First-principles data

Task: estimate the r²SCAN result for a (01$\bar{1}$2)-oriented Mg$_{2}$Rh$_{3}$Sb$_{2}$ surface (R3m, No. 160) (Mg-terminated, with Mg and 2 Rh beneath).
Answer: E$_{vac}$ − E$_{F}$ 3.3 eV

Task: estimate the r²SCAN result for a (211)-oriented La$_{4}$Rh$_{3}$ surface (I$\bar{4}$3d, No. 220) (La-terminated, with Rh beneath).
Answer: E$_{vac}$ − E$_{F}$ 2.5 eV

Task: estimate the r²SCAN result for a (100)-oriented La$_{2}$RuIr$_{3}$P$_{4}$ surface (P$\bar{4}$m2, No. 115) (LaRuIrP$_{2}$-terminated, with LaIr$_{2}$P$_{2}$ beneath).
Answer: E$_{vac}$ − E$_{F}$ 3.9 eV

Task: estimate the r²SCAN result for a (001)-oriented SrPdGa$_{3}$ surface (Cmcm, No. 63) (SrPdGa-terminated, with 2 Ga beneath).
Answer: E$_{vac}$ − E$_{F}$ 3.2 eV

Task: estimate the r²SCAN result for a (311)-oriented cubic Laves phase TmIr$_{2}$ surface (terminated by half a plane of Ir, with Tm beneath).
Answer: E$_{vac}$ − E$_{F}$ 4.1 eV

Task: estimate the r²SCAN result for the (100) surface of NbPdSi (Pnma) (ending in Nb over Pd).
Answer: E$_{vac}$ − E$_{F}$ 3.5 eV

Task: estimate the r²SCAN result for the (001) surface of epsilon-Ti2N (P42/mnm) (ending in Ti2N over Ti2N).
Answer: E$_{vac}$ − E$_{F}$ 3.1 eV

Q: What does r²SCAN give for a (100)-oriented Ta$_{2}$B surface (I4/mcm, No. 140) (terminated by half a plane of B, with Ta beneath)?
A: The E$_{vac}$ − E$_{F}$ is 4.3 eV.

Q: What does r²SCAN give for a (0001)-oriented PdCrO$_{2}$ surface (R$\bar{3}$m, No. 166) (O-terminated, with Cr beneath)?
A: The E$_{vac}$ − E$_{F}$ is 7.2 eV.

Q: What does r²SCAN give for a (001)-oriented Pt$_{2}$CuZn surface (I4/mmm, No. 139) (terminated by 2 Pt, with CuZn beneath)?
A: The E$_{vac}$ − E$_{F}$ is 5.7 eV.

Q: What does r²SCAN give for a (001)-oriented Au$_{2}$In surface (I4/mmm, No. 139) (Au-terminated, with In beneath)?
A: The E$_{vac}$ − E$_{F}$ is 4.5 eV.

Q: What does r²SCAN give for a (101)-oriented Co$_{5}$Sn$_{7}$ surface (I4mm, No. 107) (terminated by 2 Sn, with Co beneath)?
A: The E$_{vac}$ − E$_{F}$ is 4.5 eV.

Q: What does r2SCAN+rVV10 give for a (101)-oriented HoZrSb surface (I4/mmm, No. 139) (terminated by half a plane of Ho, with Sb beneath)?
A: The E$_{vac}$ − E$_{F}$ is 3.6 eV.

Task: estimate the r²SCAN result for a (10$\bar{1}$0)-oriented Ti$_{2}$AlN MAX phase surface (Ti$_{2}$Al-terminated, with Ti$_{2}$Al beneath).
Answer: E$_{vac}$ − E$_{F}$ 3.9 eV

Q: What does r²SCAN give for a (001)-oriented HfZr$_{2}$N surface (Cmc2$_{1}$, No. 36) (terminated by half a plane of N, with Zr beneath)?
A: The E$_{vac}$ − E$_{F}$ is 4.4 eV.

Task: estimate the r2SCAN+rVV10 result for a (100)-oriented Y$_{5}$Bi$_{4}$Se surface (I4/m, No. 87) (YSe-terminated, with YBi beneath).
Answer: E$_{vac}$ − E$_{F}$ 2.8 eV

Task: estimate the r²SCAN result for a (10$\bar{1}$1)-oriented Mg$_{4}$PdPt$_{2}$Ag surface (R$\bar{3}$m, No. 166) (Ag-terminated, with Mg beneath).
Answer: E$_{vac}$ − E$_{F}$ 3.8 eV

Q: What does r²SCAN give for a (0001)-oriented TiNbC surface (P3m1, No. 156) (Ti-terminated, with C beneath)?
A: The E$_{vac}$ − E$_{F}$ is 3.8 eV.

Task: estimate the r²SCAN result for the (110) surface of NbPtB (Cmcm) (ending in half a plane of Pt over B).
Answer: E$_{vac}$ − E$_{F}$ 5.0 eV

Task: estimate the r²SCAN result for a (100)-oriented ScAu$_{3}$ surface (Pmmn, No. 59) (ScAu$_{3}$-terminated, with ScAu$_{3}$ beneath).
Answer: E$_{vac}$ − E$_{F}$ 4.4 eV

Task: estimate the r²SCAN result for the (10-10) surface of Y3Mg3Ir2Ag (P-62m) (ending in half a plane of YMgAg over Mg).
Answer: E$_{vac}$ − E$_{F}$ 3.1 eV

Task: estimate the r²SCAN result for the (112) surface of WMoNiB2 (Imm2) (ending in B over W).
Answer: E$_{vac}$ − E$_{F}$ 5.0 eV

Q: What does r²SCAN give for a (105)-oriented Ba$_{3}$Lu$_{2}$O$_{7}$ surface (I4/mmm, No. 139) (terminated by O (out of 5 O), with Ba beneath)?
A: The E$_{vac}$ − E$_{F}$ is 3.2 eV.

Task: estimate the r²SCAN result for the (011) surface of TaW2Mo (Immm) (ending in W over Ta).
Answer: E$_{vac}$ − E$_{F}$ 4.1 eV

Q: What does r²SCAN give for a (10$\bar{1}$4)-oriented SrPdCuAl surface (R3m, No. 160) (Cu-terminated, with SrAl beneath)?
A: The E$_{vac}$ − E$_{F}$ is 3.3 eV.

Q: What does r²SCAN give for the (11-2) surface of Y2Al3Si2 (C2/m) (ending in Si over Y2Al3)?
A: The E$_{vac}$ − E$_{F}$ is 3.8 eV.

Task: estimate the r²SCAN result for a (101)-oriented ScRuGa surface (Imma, No. 74) (Sc-terminated, with Ru$_{2}$Ga beneath).
Answer: E$_{vac}$ − E$_{F}$ 2.6 eV

Task: estimate the r²SCAN result for a (111)-oriented gamma′-Fe$_{4}$N surface (Pm$\bar{3}$m, No. 221) (N-terminated, with 4 Fe beneath).
Answer: E$_{vac}$ − E$_{F}$ 5.6 eV

Task: estimate the r²SCAN result for a (110)-oriented LaIn$_{3}$ surface (Pm$\bar{3}$m, No. 221) (terminated by half a plane of In, with LaIn beneath).
Answer: E$_{vac}$ − E$_{F}$ 3.7 eV

Task: estimate the r2SCAN+rVV10 result for a (10$\bar{1}$1)-oriented La$_{8}$Bi$_{4}$SbTe$_{3}$ surface (R$\bar{3}$m, No. 166) (terminated by half a plane of La, with Bi$_{2}$Te$_{2}$ beneath).
Answer: E$_{vac}$ − E$_{F}$ 2.2 eV

In the lab, PtSi (Pnma) shows a work function of 4.97 eV.
Q: What does r²SCAN give for the (100) surface of orthorhombic PtSi (Pnma) (ending in Si over 2 Pt)?
A: The E$_{vac}$ − E$_{F}$ is 5.1 eV.

Q: What does r²SCAN give for a (021)-oriented Y$_{6}$RuRh$_{5}$ surface (Cmmm, No. 65) (terminated by half a plane of Rh, with Y, Rh, Y, Rh, Y, Rh, Y and Ru beneath)?
A: The E$_{vac}$ − E$_{F}$ is 3.1 eV.